bare (100) face of TiN, reaction HCOOH → O2CH* + H* (by O-H scission, with the H going to the surface's N), 1.16 nm² surface unit cell by RPBE//r²SCAN+rVV10 (remark: not checked against measurements) => reaction energy to the adsorbed products, relative to the separated reactants -0.78 eV
surface site with coordination number 5 on α-AlF₃(011̄2), reaction Al* + 3 F* + 2 THF(g) → Al vacancy + AlF3(THF)2(g) at a top Al atom (originally bonded to 5 F), surface unit cell of 1.92 nm² by RPBE//r²SCAN+rVV10 (remark: not checked against measurements) => net reaction energy per atom removed 1.83 eV
AsH₃ adsorbed on the Ru(0001)(2×2)-O surface with O in hcp hollows at 1/4 ML, molecular adsorption, coverage 0.99 nm⁻² by rev-vdW-DF2 (remark: not checked against measurements; at best metastable, as a reacted form is lower in r2SCAN+rVV10) => E_ads (negative for stable adsorption) -1.44 eV
TaNiAs (Pnma), b is the shortest and c the longest lattice vector by r2SCAN => lattice parameter a 6.302 Å, unit-cell edge length b 3.664 Å, c 7.290 Å